First-principles data

transition-state theory on r2SCAN+rVV10 run on pristine Ru(0001), tetrakis(ethylmethylamido)hafnium adsorbed on a full inhibitor layer of bis(dimethylamino)dimethylsilane (bound by SiMe2(NMe2)2 → SiC6H17N2* + ½ H2; 1.9 per nm²), less one molecule per cell,, supercell area 1.57 nm², p_gas = 10 Pa (remark: not checked against measurements; with estimated vibrations) finished: lg θeq for molecular adsorption at 250 °C, with no reactions considered = -3.7
transition-state theory on optB88-vdW//r2SCAN+rVV10 run on NH2/NH-terminated amorphous Si3N4 (4.3 NH2/nm², 4.3 NH/nm²), tetrakis(dimethylamido)hafnium adsorbed on a full inhibitor layer of trichloro(propyl)silane (bound by Si(nPr)Cl3 + H* → SiC3H7Cl2* + HCl; 2.6 per nm²), supercell area 1.16 nm², p_gas = 10 Pa (remark: not checked against measurements; one patch of a glass that a learned potential made; the slab has a lower form; with estimated vibrations) finished: lg θeq for molecular adsorption at 250 °C, with no reactions considered = -5.6
transition-state theory on rev-vdW-DF2//r2SCAN+rVV10 run on amorphous HfO2 with 6.7 OH per 100 Å² of surface, (ethylcyclopentadienyl)(pyrrolyl)ruthenium adsorbed, supercell area 1.19 nm², p_gas = 10 Pa (remark: not checked against measurements; one patch of a glass that a learned potential made) finished: lg θeq for molecular adsorption at 250 °C, with no reactions considered = -0.4
transition-state theory on r2SCAN+rVV10 run on amorphous Al2O3 with 7.2 OH per 100 Å² of surface, Mo(CO)6 adsorbed on a full inhibitor layer of acetylacetone (enol) (bound by Hacac + OH* → C5H7O2* + H2O; 3.6 per nm²), supercell area 1.11 nm², p_gas = 10 Pa (remark: not checked against measurements; one patch of a glass that a learned potential made; the slab has a lower form; with estimated vibrations) finished: lg θeq for molecular adsorption at 250 °C, with no reactions considered = -8.7
transition-state theory on optB88-vdW//r2SCAN+rVV10 run on amorphous WO3, OH coverage 4.1 nm⁻² (native WOx model), bis(acetylacetonato)dicarbonylruthenium adsorbed, supercell area 1.46 nm², p_gas = 10 Pa (remark: not checked against measurements; one patch of a glass that a learned potential made) finished: lg θeq for molecular adsorption at 250 °C, with no reactions considered = -2.8
transition-state theory on HSE06-D3(BJ)//r2SCAN+rVV10 run on dried amorphous SiO2 with 1.4 × 10¹⁴ free OH/cm² and strained, exposed surface Si, Si2H6 adsorbed, supercell area 1.45 nm², p_gas = 10 Pa (remark: not checked against measurements; a lower, reacted state exists; one patch of a glass that a learned potential made; the slab has a lower form) finished: lg θeq for molecular adsorption at 250 °C, with no reactions considered = -5.9
transition-state theory on rev-vdW-DF2//r2SCAN+rVV10 run on bare (100) face of TiN, benzoic acid adsorbed, supercell area 1.16 nm², p_gas = 10 Pa (remark: not checked against measurements) finished: lg θeq for molecular adsorption at 250 °C, with no reactions considered = -0.9
transition-state theory on rev-vdW-DF2//r2SCAN+rVV10 run on bare Cu(111), isopropoxodimethylaluminium adsorbed on a full inhibitor layer of acetylacetone (enol) (bound by Hacac → C5H7O2* + ½ H2; 2.7 per nm²), less one molecule per cell,, 1.48 nm² cell, gas at 10 Pa (remark: not checked against measurements; with estimated vibrations) finished: lg θeq for molecular adsorption at 250 °C, with no reactions considered = -0.3
transition-state theory on optB88-vdW//r2SCAN+rVV10 run on native copper oxide modeled as Cu2O(100) with 5.6 bridging OH nm⁻², MoCl5 adsorbed on a full inhibitor layer of aniline (bound by aniline + OH* → C6H6N* + H2O; 4.2 per nm²), supercell area 1.43 nm², p_gas = 10 Pa (remark: not checked against measurements; the adsorbed precursor is ionized, so this holds only at about one per cell; with estimated vibrations) finished: lg θeq for molecular adsorption at 400 °C, with no reactions considered = -6.2
transition-state theory on ωB97M-V//r2SCAN+rVV10 run on hydroxylated m-ZrO2(-111) with 4.5 × 10¹⁴ bridging OH/cm², bis(ethylcyclopentadienyl)ruthenium adsorbed on a full inhibitor layer of aniline (bound by aniline + OH* → C6H6N* + H2O; 2.3 per nm²), supercell area 1.33 nm², p_gas = 10 Pa (remark: not checked against measurements; with estimated vibrations) finished: lg θeq for molecular adsorption at 250 °C, with no reactions considered = -3.7
transition-state theory on rev-vdW-DF2//r2SCAN+rVV10 run on pristine W(110), dichlorobis(cyclopentadienyl)hafnium adsorbed on a full inhibitor layer of bis(dimethylamino)dimethylsilane (bound by SiMe2(NMe2)2 → SiC4H12N* + C2H6N*; 1.3 per nm²), less one molecule per cell,, supercell area 1.48 nm², p_gas = 10 Pa (remark: not checked against measurements; with estimated vibrations) finished: lg θeq for molecular adsorption at 250 °C, with no reactions considered = 0.0
transition-state theory on optB88-vdW//r2SCAN+rVV10 run on pristine Mo(110), MoO2Cl2 adsorbed on a full inhibitor layer of trimethoxy(propyl)silane (bound by Si(nPr)(OMe)3 → SiC5H13O2* + CH2O* + ½ H2; 2.0 per nm²), less one molecule per cell,, supercell area 1.54 nm², p_gas = 10 Pa (remark: not checked against measurements; with estimated vibrations) finished: lg θeq for molecular adsorption at 400 °C, with no reactions considered = 0.0